Within r2SCAN, CdZr<sub>3</sub>B<sub>4</sub> (P-6m2, No. 187) is found to have a net magnetic moment μ of 0.00 μB per atom.
Within r2SCAN+U, Co<sub>2</sub>Ni<sub>5</sub>SrO<sub>14</sub> (P-1, No. 2) is found to have a net magnetic moment μ of 0.00 μB per atom.